DFT results

amorphous SiO2 with 4.1 OH per nm², reaction O-H* + O-Al(OH)2* → (O)2Al(OH)* + H2O (condensation; following O-H* + AlMe3 → O-AlMe2* + CH4 and then O-AlMe2* + H2O → O-AlMe(OH)* + CH4 and then O-AlMe(OH)* + H2O → O-Al(OH)2* + CH4; the grafted Al is bonded to one O and one OH of the surface), 1.45 nm² cell
functional: r²SCAN+rVV10
remark: one patch of a glass that a learned potential made
vacuum-aligned highest occupied eigenvalue of the initial slab: -7.86 eV
energy of the slab's lowest unoccupied state relative to the vacuum level before reaction: -2.13 eV
outward dipole change Δμ per cell (TS − initial surface): 0.43 e Å